Compound  Symmetry  lab value  Functional  Result
As1 Ga2 P1 S6 Se2  P1, #1  -  r²SCAN  mass density 3.357 g/cm3; mean distance to the closest neighbouring atom 2.173 Å; unit-cell edge length a 6.006 Å; lattice parameter b 6.116 Å; unit-cell parameter c 8.077 Å; avg. distance from As to its 4 NNs 2.220 Å
TiRh2Al  Fm-3m  -  r²SCAN  mass density 8.308 g/cm3; mean distance to the closest neighbouring atom 2.631 Å; unit-cell edge length a 6.077 Å; mean Rh-site bond distance (CN = 8) 2.631 Å
SrCuH4  I4/mcm  -  r²SCAN  mass density 3.557 g/cm3; mean distance to the closest neighbouring atom 1.748 Å; unit-cell edge length a 5.540 Å; unit-cell parameter c 9.441 Å; first-shell ⟨d⟩ at the H site 1.607 Å
strontium orthoplumbate  I4/mmm, #139  -  HSE06  mass density 6.558 g/cm3; mean distance to the closest neighbouring atom 2.188 Å; unit-cell edge length a 4.235 Å; unit-cell parameter c 12.60 Å; mean Pb-site bond distance (CN = 6) 2.120 Å
Au  R-3m  Au (Fm-3m): density = 19.3 g/cm³ (pure)  r²SCAN  mass density 18.63 g/cm3; mean distance to the closest neighbouring atom 2.890 Å; unit-cell edge length a 2.890 Å; unit-cell parameter c 21.85 Å; closest interatomic contact involving gold 2.890 Å
Ca2 Ge1 Se3  P-3m1, #164  -  r²SCAN  mass density 4.288 g/cm3; mean distance to the closest neighbouring atom 2.915 Å; unit-cell edge length a 4.141 Å; unit-cell parameter c 10.16 Å; mean Ge-site bond distance (CN = 6) 2.879 Å
mercury(II) telluride  P63/mmc, #194  HgTe (coloradoite, F-43m): density = 8.04 g/cm³  r²SCAN  mass density 9.446 g/cm3; mean distance to the closest neighbouring atom 3.069 Å; unit-cell edge length a 4.254 Å; unit-cell parameter c 7.363 Å; mean Hg-site bond distance (CN = 6) 3.069 Å
Bi2 Hf1 O6 Pb1  R3, #146  -  HSE06  mass density 9.234 g/cm3; mean distance to the closest neighbouring atom 2.157 Å; unit-cell edge length a 6.053 Å; unit-cell parameter c 15.29 Å; mean Hf-site bond distance (CN = 6) 2.119 Å